SiH2(NMe2)2 adsorbed on bare NiAl(110), associative (non-dissociative) adsorption at 1.08 nm⁻² / r2SCAN+rVV10 / Bader charge on the adsorbate (net, positive for electron loss) -0.36 e / work function change upon adsorption -1.54 eV
AlMe2Cl adsorbed on fluorinated bixbyite In2O3(111), with 10.1 F per nm², coverage 0.56 per nm², intact / r2SCAN+rVV10 (remark: one of several forms of this termination; a bond of the surface opens) / Bader charge on the adsorbate (net, positive for electron loss) 0.21 e / vacuum energy level shift on adsorption -0.11 eV
AlH2(N(CH3)3) adsorbed on Rh(111) / rev-vdW-DF2 / Bader charge on the adsorbate (net) 1.39 e / ΔΦ upon adsorption (1 adsorbate per 1.01 nm²) -2.40 eV / highest-frequency harmonic mode of the adsorbate 3043 cm^-1
N2 adsorbed on Si(100)-(2×1), with one OH and one H on each dimer, and every OH on the same side of the row, coverage 0.85 per nm², intact / r2SCAN+rVV10 / Bader charge on the adsorbate (net, positive for electron loss) 0.00 e / vacuum energy level shift on adsorption -0.05 eV